Rh2Pt (space group P-3m1), Ir_{Pt}, site fraction 1/9 / r²SCAN / substitutional energy: 0.11 eV
YScN2 (space group I4_1/amd), (110) surface, 13.3 Å thin film / AM05 (remark: doubtful: it includes the strain energy of another functional's geometry) / specific surface energy: 2.29 J m-2
Sr3Mg2Au4Ga2 (space group P-3m1), neutral V_{Sr} (12-fold site), 33-atom supercell, referenced to the pure elements / PBEsol / formation energy: 3.05 eV
In5Cl3I2 (space group C2/m) / LDA / electron effective mass m*: 0.29 m_0
Fe4CoPt3 (space group C2/m), Pd substituting for Pt (next to 4 Co and 8 Fe), 1 in 12 / r2SCAN+rVV10 (remark: doubtful: the cells may differ in a second way, such as a distortion that only some of them made, so their differences needn't come from the stated change) / mean density of states in a window of roughly ±0.4 eV centred on E_F: 0.588 states/eV per atom / electron spin polarization in an energy window around E_F: -57.84 % / total spin magnetic moment of the cell: 61.24 μ_B / max. atomic spin moment m_s: 3.272 μ_B
Ba2LaTaO6 (space group R-3), Cd_{La}, site fraction 1/4 / r²SCAN / substitutional energy: 7.34 eV
Sc3Sb2Te (space group P6_3/mmc), neutral V_{Te}, supercell of 48 atoms / LDA / mean density of states in a window of roughly ±0.4 eV centred on E_F: 0.466 states/eV per atom
CaInN, thin film exposing the (100) face, ~11 Å thick, indexed on the ordered crystal's axes, outermost In replaced by Tl / r²SCAN / work function Φ: 3.25 eV